Formula; Space group; Case; Method; Mean nearest-neighbour distance [angstrom]; Average nearest-neighbor distance at the 4-coordinate Cd site [angstrom]
BeCd2STe2; #186; on the lattice of BeZn2STe2; DFT (r2SCAN); 2.363; 2.572